{"formula": "orthorhombic Al2CuMg(001)", "sg": "Cmcm, orthorhombic", "case": "3.6 Å film", "xc": "PBEsol", "work function [eV]": 4.16}
{"formula": "monoclinic WZnO4(001)", "case": "7.5 Å film", "xc": "PW91", "electron affinity [eV]": 4.68}